First-principles data

## outward diffusion of H at the Al/Ru-terminated RuAl(110) surface, 1.3 H atoms/nm², from its most stable site up to 2.15 Å deep to that on the surface, no tunneling
RPBE + harmonic transition-state theory on rescaled rev-vdW-DF2 geometries and vibrations results
remark: not checked against measurements; almost no barrier, so only a formal rate
log10 of the rate constant in s⁻¹ (200 °C): 13.0
log10 of the rate constant in s⁻¹ (300 °C): 13.1
log10 of the rate constant in s⁻¹ (400 °C): 13.1

## densified SiO$_{2}$ glass, reaction Si-O + H2 → Si-H + H-O of one molecule with one Si-O bond, one site picked for a low-lying product, d(Si–O) = 1.65 Å, ∠Si–O–Si = 124°, attacked Si bound to 4 O, leaving O to 2 Si
transition-state theory on r2SCAN+rVV10 results
remark: not checked against measurements; the glass is a bond-switching model; may be several orders of magnitude too high; no tunnelling or back reaction
log10 of the rate constant in s⁻¹ (once the molecule is beside the bond, 25 °C): -21.0
log10 of the rate per bond in s⁻¹ (in equilibrium with the gas at 1 bar, 25 °C): -30.9

## inward diffusion of F at the Si-terminated NiSi2(111) surface, the most weakly bound atom of an adsorbed layer of 9.8 F atoms/nm² (5 per cell), with the others left on the surface, from its most stable site on the surface to that up to 2.58 Å deep
r2SCAN+rVV10 + harmonic transition-state theory on rescaled rev-vdW-DF2 geometries and vibrations results
remark: not checked against measurements; metastable, as a structure with another adatom moved lies lower; a lower minimum on the outer side makes the barrier from there higher; the saddle leads to a state with another adatom moved
log10 of the rate constant in s⁻¹ (200 °C): -15.1
log10 of the rate constant in s⁻¹ (300 °C): -10.2
log10 of the rate constant in s⁻¹ (400 °C): -6.9

## Cl diffusion into the Al/Sc-terminated Al$_{3}$Sc(111) surface, 1.1 Cl nm⁻², incorporation from the most stable surface site into the most stable subsurface site (2.15–4.3 Å deep)
rev-vdW-DF2 + harmonic transition-state theory results
remark: not checked against measurements; the saddle leads to a state with a displaced host atom
log10 of the rate constant in s⁻¹ (200 °C): -41.6
log10 of the rate constant in s⁻¹ (300 °C): -32.2
log10 of the rate constant in s⁻¹ (400 °C): -25.7

## a-WO$_{3}$, reaction W-O + H2S → W-SH + H-O of one molecule with one W-O bond, at a typical W–O–W linkage of 124°, breaking bond 1.81 Å, target W bonded to 4 O, leaving O to 2 W
transition-state theory on r2SCAN+rVV10 results
remark: not checked against measurements; a learned potential made the glass; its cells are open ones, with large voids; may be several orders of magnitude too high; the search is unsure in glasses with a metal; the attacked bond doesn't fully break; no tunnelling or back reaction
log10 of the rate constant in s⁻¹ (once the molecule is beside the bond, 25 °C): -6.4
log10 of the rate per bond in s⁻¹ (in equilibrium with the gas at 1 bar, 25 °C): -7.1

## outward diffusion of F at the Si-terminated ZrSi2(021) surface, axes c < a < b, 1.6 F atoms/nm², from its most stable site up to 2.58 Å deep to that on the surface
RPBE + harmonic transition-state theory on rescaled rev-vdW-DF2 geometries and vibrations results
remark: not checked against measurements
log10 of the rate constant in s⁻¹ (200 °C): 9.8
log10 of the rate constant in s⁻¹ (300 °C): 10.3
log10 of the rate constant in s⁻¹ (400 °C): 10.7

## a-SiC:H (42 at.% H, Si$_{40}$C$_{44}$H$_{60}$), reaction Si-H + H2S → Si-SH + H2 of one molecule with one Si-H bond, one site selected for low TS energy, d(Si–H) = 1.49 Å, attacked Si with 1 H and 3 C neighbors, leaving H with 1 Si
transition-state theory on r2SCAN+rVV10 results
remark: not checked against measurements; the glass is a bond-switching model; may be several orders of magnitude too high; no tunnelling or back reaction
log10 of the rate constant in s⁻¹ (once the molecule is beside the bond, 25 °C): -11.5
log10 of the rate per bond in s⁻¹ (in equilibrium with the gas at 1 bar, 25 °C): -19.7

## O diffusion from a deeper to a shallower site at Si/Ti-terminated TiSi(210), axes b < c < a, 1.0 O atoms/nm², from its most stable site 2.15 to 4.3 Å deep to that up to 2.15 Å deep
r2SCAN+rVV10 + harmonic transition-state theory on rescaled rev-vdW-DF2 geometries and vibrations results
remark: not checked against measurements
log10 of the rate constant in s⁻¹ (200 °C): 9.4
log10 of the rate constant in s⁻¹ (300 °C): 10.0
log10 of the rate constant in s⁻¹ (400 °C): 10.4